formula; space group; system; functional; remark; result
W; #229; ordered Ru-for-W substitution (1 per 16 W sites), W15Ru (Pm-3m), neutral cell, [100] uniaxial tension with lateral and shear stresses relaxed; DFT (r2SCAN); -; "true stress at 1% elongation 3.98 GPa; true stress at 2.5% elongation 9.47 GPa; true stress at 5% elongation 17.2 GPa; true stress at 7.5% elongation 23.1 GPa; true stress at 10% elongation 26.8 GPa; true stress at 12.5% elongation 28.4 GPa"
NiSi; #62; MnP prototype, b < a < c setting, uniaxial deformation normal to the (001) plane, in-plane lattice fixed; RPBE; "not well converged with the k-mesh, so an early peak may not be real; past the first instability in r2SCAN"; "true stress at 12% elongation 17.5 GPa; true stress at 15% elongation 19.3 GPa; true stress at 18% elongation 19.8 GPa; true stress at 19.5% elongation 19.8 GPa; true stress at 21% elongation 20.0 GPa; true stress at 21.8% elongation 20.0 GPa"